Computed values

SiCl4 adsorbed on fluorinated α-Al2O3(0001), with 5.1 terminal F and 5.1 bridging F per nm² (coverage 0.73 per nm², intact) was studied in rev-vdW-DF2//r²SCAN+rVV10 (remark: not checked against measurements), where its adsorption energy (negative if bound) equals -0.24 eV.

(3-aminopropyl)triethoxysilane adsorbed on amorphous SiO2 with 4.1 OH per nm² (non-dissociative adsorption, θ = 0.69 nm⁻²) was studied in RPBE-D3//r²SCAN+rVV10 (remark: the same calculation in r2SCAN+rVV10 missed its lab check; one small patch, and a learned potential made the glass; the surface is metastable, as it has a lower form), where its adsorption energy (negative if bound) equals -1.73 eV.

TiCl4 adsorbate on non-crystalline HfO2 with an areal density of 6.7 OH groups per nm² (non-dissociative adsorption, θ = 0.84 nm⁻²) was studied in ωB97M-V//r²SCAN+rVV10 (remark: not checked against measurements; one small patch, and a learned potential made the glass; a bond of the surface opens), where its adsorption energy (negative if bound) equals -2.45 eV.

Within rev-vdW-DF2, W(CO)6 on the bare copper (111) surface (non-dissociative adsorption, θ = 1.14 nm⁻²) (remark: the same calculation in r2SCAN+rVV10 missed its lab check; at best metastable, as a reacted form is lower in r2SCAN+rVV10) is found to have an adsorption energy (negative if bound) of -0.04 eV.

Within rev-vdW-DF2//r²SCAN+rVV10, SiF4 on Si(100)-(2×1) bearing a NH2–H pair on every dimer in the same-side (non-alternating) arrangement along the row (non-dissociative adsorption, θ = 0.85 nm⁻²) (remark: not checked against measurements) is found to have an adsorption energy (negative if bound) of -0.54 eV.

Within rev-vdW-DF2//r²SCAN+rVV10, TiF4/hydroxylated anatase TiO2(001), terminal OH density 4.7 nm⁻² (non-dissociative adsorption, θ = 0.78 nm⁻²) (remark: not checked against measurements; partly dissociated, with a bond stretched by over 18%; the real surface's reconstruction is left out) is found to have an adsorption energy (negative if bound) of -1.01 eV.

Within rev-vdW-DF2, MoOCl4 on an initially clean (010) face of NiSi, orthorhombic Pnma cell, shortest axis b (non-dissociative adsorption, θ = 0.89 nm⁻²) (remark: not checked against measurements; may include a relaxation of the slab itself; the thin slab distorts; the surface is metastable, as it has a lower form; at best metastable, as a reacted form is lower in r2SCAN+rVV10) is found to have an adsorption energy (negative if bound) of -3.71 eV.

Within r²SCAN+rVV10//rev-vdW-DF2, PF3 adsorbed on Si-terminated IrSi(011) (axes b < a < c) (remark: the same calculation in rev-vdW-DF2 missed its lab check) is found to have an adsorption energy (negative if bound) of -1.69 eV and a formation energy (against HF(g), PH3(g) and H2(g)) of -3.09 eV.

Within RPBE-D3//r²SCAN+rVV10, EtCOOH adsorbed on β-Si3N4(0001) with 6.0 NH2 and 6.0 NH per nm² (non-dissociative adsorption, θ = 0.67 nm⁻²) (remark: not checked against measurements) is found to have an adsorption energy (negative if bound) of -0.75 eV.

C2H6 adsorbed on Ni-terminated δ-Ni2Si(100) (axes b < a < c) was studied in RPBE//rev-vdW-DF2 (remark: the same calculation in rev-vdW-DF2 missed its lab check), where its adsorption energy (negative if bound) equals 0.08 eV and its formation energy (against CH4(g) and H2(g)) equals 0.90 eV.

atomic Cl adsorbed on bare Cu2O(111) (coverage 0.81 per nm²) was studied in RPBE-D3//r²SCAN+rVV10 (remark: not checked against measurements; a self-trapped state could be lower; the gap nearly closes, so it's sensitive to the cell and method; distant slab atoms move, so it may depend on the cell's size; the surface is metastable, as it has a lower form), where its adsorption energy (negative if bound) equals -3.19 eV and its adsorption energy (against half a free Cl2 molecule) equals -1.89 eV.

CHCCHCCHCHO adsorbed on Ru(0001) was studied in optB88-vdW//rev-vdW-DF2 (remark: the same calculation in rev-vdW-DF2 missed its lab check), where its adsorption energy (negative if bound) equals -5.99 eV and its formation energy (against CH4(g), H2O(g) and H2(g)) equals 5.45 eV.

adsorbed MoCl5 on Mo(110) with preadsorbed Si at 10.7 atoms/nm² (in-plane cell area 1.12 nm²) was studied in r²SCAN+rVV10//rev-vdW-DF2 (remark: the same calculation in rev-vdW-DF2 missed its lab check on clean surfaces; an adsorbed state may be short-lived; it may split as it lands), where its adsorption energy (negative if bound) equals -3.56 eV and its change in adsorption energy from the clean surface (positive if weaker) equals 3.39 eV.

Within rev-vdW-DF2, H2 adsorbed on the Al/Ir-terminated IrAl(110) surface (remark: this method missed its lab check) is found to have an adsorption energy (negative if bound) of -0.04 eV.

Within r²SCAN+rVV10, BF3 adsorbed on bare RuAl(110) (coverage 1.00 per nm², intact) (remark: this method missed its lab check) is found to have an adsorption energy (negative if bound) of -0.41 eV.

MoOI2(ads) on Mo3Si(110) with Si termination was studied in r²SCAN+rVV10//rev-vdW-DF2 (remark: the same calculation in rev-vdW-DF2 missed its lab check), where its adsorption energy (negative if bound) equals -4.69 eV and its formation energy (against Mo(s), HI(g), H2O(g) and H2(g)) equals -3.89 eV.

HfCp(NMe2)3 adsorbed on Si0.5Ge0.5(100)-(2×1), with one H on each dimer atom (coverage 0.82 per nm², intact) was studied in r²SCAN+rVV10 (remark: not checked against measurements; one random arrangement of the alloy), where its adsorption energy (negative if bound) equals -0.67 eV.

HfCl4 on the bare niobium (110) surface (non-dissociative adsorption, θ = 0.81 nm⁻²) was studied in r²SCAN+rVV10 (remark: this method missed its lab check; partly dissociated, with a bond stretched by over 18%; at best metastable, as a reacted form is lower in r2SCAN+rVV10), where its adsorption energy (negative if bound) equals -3.38 eV.

Within r²SCAN+rVV10//rev-vdW-DF2, adsorbed CH4 on Rh(111) with preadsorbed CH3 at 6.0 per nm² (in-plane cell area 1.01 nm²) (remark: the same calculation in rev-vdW-DF2 missed its lab check on clean surfaces; the search may have missed a lower arrangement of the layer; the slab's lower magnetic state isn't used) is found to have an adsorption energy (negative if bound) of -0.21 eV and a change in adsorption energy from the clean surface (positive if weaker) of 0.00 eV.

TiCl4 on the wurtzite ZnO(10-10) facet, hydroxylated with 3.0 terminal and 3.0 bridging OH per nm² and carrying 3.0 H2O per nm² (non-dissociative adsorption, θ = 0.75 nm⁻²) was studied in rev-vdW-DF2//r²SCAN+rVV10 (remark: not checked against measurements; partly dissociated, with a bond stretched by over 18%; a bond of the surface opens), where its adsorption energy (negative if bound) equals -1.55 eV.

Within rev-vdW-DF2, atomic S adsorbed on bare cubic TaN(100), distorted (coverage 0.65 per nm²) (remark: the same calculation in r2SCAN+rVV10 missed its lab check; the thin slab distorts; the surface is metastable, as it has a lower form) is found to have an adsorption energy (negative if bound) of -4.92 eV.

Within rev-vdW-DF2, cyclo-CH(CH2CH3)CH2CH2CH2CH2_ads at the Co(0001) surface (remark: this method missed its lab check) is found to have an adsorption energy (negative if bound) of -0.71 eV and a formation energy (against CH4(g) and H2(g)) of 3.92 eV.

Within r²SCAN+rVV10, EtNH2 adsorbed on bare Ir(111) (coverage 0.98 per nm², intact) (remark: this method missed its lab check) is found to have an adsorption energy (negative if bound) of -1.73 eV.

MoBr4* on the Si-terminated hexagonal MoSi2(10-11) surface was studied in rev-vdW-DF2 (remark: this method missed its lab check; the surface itself rearranges), where its adsorption energy (negative if bound) equals -3.29 eV and its formation energy (against Mo(s), HBr(g) and H2(g)) equals -4.11 eV.